First-principles data

With HSE06 on r²SCAN geometries, we obtain for an O atom (bonded to 2 In and 2 Ga; 3.29 Å from the defect) at interstitial H (charge -1; as H on metal; nearest metals Ga at 1.8 Å, In at 2.0 Å, Ga at 2.9 Å, In at 2.9 Å and In at 3.0 Å) in amorphous InGaZnO$_4$ (remark: such values missed their lab check; a learned potential made the glass; usually not the lowest form at this charge) a quadrupole coupling C_Q of ¹⁷O of 1.74 MHz.